First-principles data

the study of a defect (r²SCAN, against HSE06's band edges) gives H(i) in Tl2Tc3Se6 (space group C2/c) a defect's formation energy in mid-gap, under the growth that favours it of 1.15 eV and a formation energy of interstitial H⁺ at the valence-band top of 0.48 eV.